Relaxed structures from a DFT study of the aqueous cleavage of the B-O bond of B(OH)F-OSi(OH)3 (a cluster model of borosilicate glass) by H2PO4⁻; 3 further explicit waters

They can include metastable forms and fragments. Learned potentials proposed many of the starting structures.

The reactants' complex (1 B, 1 F, 12 H, 12 O, 1 P and 1 Si atoms, charge -1, singlet), relaxed in B3LYP-D4 in a continuum of water:
28
pbc="F F F"
O -2.428 0.07 -0.812
Si -1.391 0.971 -1.672
O -0.028 0.173 -2.082
O -2.082 1.449 -3.071
O -0.941 2.319 -0.847
B -0.334 2.755 0.29
O -0.206 2.102 1.457
F 0.177 4.015 0.24
O -1.068 -2.677 1.25
P -1.021 -1.466 2.297
O 0.511 -1.326 2.737
O -1.431 -0.193 1.573
O -1.81 -1.863 3.497
O 0.504 -2.142 -0.867
O 2.257 -0.876 0.755
O 2.172 1.334 -0.791
H -2.133 -0.122 0.13
H 0.124 -0.739 -1.709
H -2.85 2.04 -3.034
H -0.642 1.199 1.515
H 1.148 -1.091 2.005
H 2.947 1.489 -1.352
H -0.545 -2.516 0.417
H 0.829 -2.892 -1.389
H 3.164 -1.162 0.936
H 1.273 -1.817 -0.331
H 1.478 0.986 -1.394
H 2.325 -0.02 0.252

The products' complex (1 B, 1 F, 12 H, 12 O, 1 P and 1 Si atoms, charge -1, singlet), relaxed in B3LYP-D4 in a continuum of water:
28
pbc="F F F"
O 0.24 2.344 -1.726
Si 0.809 2.608 -0.228
O 2.365 2.126 0.004
O -0.024 1.773 0.902
O 0.687 4.234 -0.043
B -0.811 -2.49 0.712
O -1.525 -1.964 1.823
F -0.807 -3.899 0.738
O -0.623 -0.13 -2.068
P -1.68 -0.623 -1.109
O -1.319 -2.073 -0.61
O -2.991 -0.837 -2.008
O -1.985 0.267 0.072
O 1.736 -1.283 -1.429
O 0.675 -2.068 0.804
O 1.205 -0.12 2.408
H -0.088 1.421 -1.924
H 3.059 2.572 -0.504
H -0.816 1.226 0.602
H 0.778 0.64 1.937
H 1.128 -1.828 -0.075
H -3.777 -1.112 -1.505
H 0.919 -0.852 -1.793
H 1.952 -1.996 -2.049
H -1.812 -1.055 1.623
H 0.867 -1.317 1.469
H 1.109 4.641 0.728
H 0.727 -0.205 3.247

An intermediate (1 B, 1 F, 12 H, 12 O, 1 P and 1 Si atoms, charge -1, singlet), relaxed in B3LYP-D4 in a continuum of water:
28
pbc="F F F"
O -1.553 0.956 -1.812
Si 0.07 1.067 -1.852
O 0.759 -0.421 -1.649
O 0.378 1.664 -3.347
O 0.725 2.042 -0.739
B 0.594 2.149 0.693
O 1.828 2.573 1.331
F -0.472 3.025 1.039
O 2.02 -0.754 0.575
P 1.123 -0.318 1.795
O 2.134 0.365 2.804
O 0.164 0.803 1.293
O 0.406 -1.445 2.441
O -0.705 -2.598 -1.746
O -1.541 -2.548 0.856
O -2.476 0.067 0.56
H -1.966 0.6 -0.979
H 0.186 -1.24 -1.766
H 1.298 1.837 -3.594
H 2.518 2.75 0.676
H 2.316 1.286 2.467
H -1.692 0.415 1.03
H 1.564 -0.669 -0.33
H -1.496 -2.497 -2.298
H -0.83 -2.249 1.475
H -1.042 -2.644 -0.816
H -2.343 -0.905 0.618
H -1.968 -3.31 1.277

An intermediate (1 B, 1 F, 12 H, 12 O, 1 P and 1 Si atoms, charge -1, singlet), relaxed in B3LYP-D4 in a continuum of water:
28
pbc="F F F"
O -2.689 -0.51 0.088
Si -1.614 0.687 0.273
O -0.911 0.75 1.732
O -2.361 2.069 -0.1
O -0.374 0.361 -0.848
B 1.116 0.859 -0.878
O 1.246 2.029 -0.072
F 1.367 1.173 -2.221
O 1.962 -0.262 -0.486
P 1.736 -1.388 0.605
O 3.215 -1.976 0.816
O 0.935 -2.526 0.02
O 1.218 -0.783 1.882
O -1.635 -2.834 0.881
O -0.584 4.044 -0.416
O -0.494 -1.779 -2.117
H -2.378 -1.411 0.393
H -0.11 0.162 1.872
H -1.792 2.884 -0.196
H 1.376 1.83 0.867
H 3.829 -1.358 1.248
H 0.014 -1.746 -2.943
H -1.638 -2.911 1.847
H -0.678 -2.756 0.631
H -0.536 4.68 0.315
H 0.18 3.431 -0.28
H 0.094 -2.227 -1.449
H -0.494 -0.493 -1.465
